formula; symmetry; case; method; remark; result; experimental value
ScV2B6; P63/mmc; -; LAK; doubtful: it includes the strain energy of another functional's geometry; total energy with respect to the P6/mmm configuration with 50% unlike-atom pairs -5.761 meV/atom; -
SrCaLa2Ag2Te6; Pm; -; r²SCAN; -; enthalpy of formation -1.47 eV atom⁻¹; -
CaTiPb2O6; F-43m, No. 216; -; HSE06+BSE; -; optical transition energy (median) 6.025 eV; -
Ba2BiPO2Te3; Cm; -; r²SCAN; -; direction-averaged hole mass mh (harmonic mean) 0.306 m_0; -
SnBrI; Pnma, No. 62; (001) biaxial strain, ε = +1.5%; DD-PBE0; -; theoretical direct gap Eg,dir 3.216 eV; -
moganite (silicon dioxide); C2/c, No. 15; uniaxial strain ε = -3% along [100]; r²SCAN; -; "unit-cell edge length a 13.39 Å; unit-cell edge length b 4.883 Å; c 8.635 Å; mass density 2.690 g/cm^3; average nearest-neighbor distance ⟨dNN⟩ 1.610 Å; minimum first-shell coordination distance d_min of O 1.607 Å"; unstrained SiO2 (tridymite, orthorhombic): density 2.27 g/cm³
delafossite LaCuO2; -; -; r²SCAN; -; electron effective mass 0.74 m_0; -
Ga3Se2S; P3m1, No. 156; -; SG4; -; electron effective mass 0.17 m_0; -
Cd6S5Te; C2; -; LDA; doubtful: it includes the strain energy of another functional's geometry; enthalpy of formation -0.60 eV atom⁻¹; -
Sc2V2AsP3O16; Cm, No. 8; (001)-layered antiferromagnetic order; r²SCAN; -; mean atomic volume 11.5 Å3/atom; -
ordered GaAs0.5Sb0.5; Amm2, No. 38; -; SevenNet-0 (machine-learned potential); -; enthalpy of formation -0.23 eV atom⁻¹; -
ordered In0.125Al0.875As0.875P0.125; Cm, No. 8; ε_biax = +3% in the (100) plane, all other strains zero; SevenNet-0 (machine-learned potential); -; "strain energy 19.70 meV/atom; avg. in-plane stress (+ = tension) 4.087 GPa"; -
Na2ScSbSe2S2; P2/m, No. 10; -; CAM-B3LYP; -; theoretical E_gap 4.29 eV; -
MgB4 (magnesium tetraboride); Pnma, No. 62; -; MS-PBEl; -; direction-averaged hole mass mh (harmonic mean) 0.270 m_0; -
NbMo7; P4/mmm; -; GGA-PBEsol; -; mean atomic volume 15.5 Å3/atom; -
Nb2MoIr; Fm-3m, No. 225; -; HSE; -; incompressibility 264 GPa; -